Calculations on substitutional Ni on the Rh site in PdRh$_2$ (space group I4/mmm) (1/18 substitution) with r2SCAN (remark: doubtful: the cells may be in different spin or electronic states, so their differences needn't come from the stated change) yield a substitution energy E$_{sub}$ of -0.17 eV. With HSEsol, we obtain for ZnPdLa (space group Pnma) a DOS within ~0.4 eV of E$_F$ of 0.508 states/eV per atom. With PET-OMat-S (machine-learned potential), we obtain for CdHg2STe2 (space group Imm2) a bulk modulus B$_0$ of 37 GPa. With WC, we obtain for a neutral Mg vacancy (next to 6 Mg, 4 Sc and 2 Zr) in Mg3ScZr2 (space group C2/m) (36-atom cell) a DOS within ~0.4 eV of E$_F$ of 0.976 states/eV per atom. Calculations on the (100) face of CuPdSc (space group Cmcm) (t$_{film}$ = 8.5 Å) with HSE06 yield a calculated band-gap energy of 0.00 eV. Calculations on S substituting for N in Ga6NP2As3 (space group Pm) (1 in 4) with SevenNet-0+D3(BJ) (machine-learned potential) yield a substitution energy E$_{sub}$ of -1.70 eV. Calculations on Ni substituting for Zn in ZnO (space group I4cm) (1 in 16) with HSE06 yield a calculated largest E$_g$ near the Fermi energy of 2.316 eV, a calculated highest occupied to lowest unoccupied eigenvalue gap of 2.316 eV, a M$_{tot}$ per cell of 2 μ_B and a maximum site-projected spin moment of 1.704 μ_B. In the lab, undoped ZnO (wurtzite, P63mc) shows a band gap of 3.2 eV. Calculations on a neutral Cd-on-Zn antisite (site 4 of 4) in Mg3CdZn4S8 (space group P3m1) (64-atom cell, from the pure elements) with r2SCAN yield an energy of formation of 0.35 eV.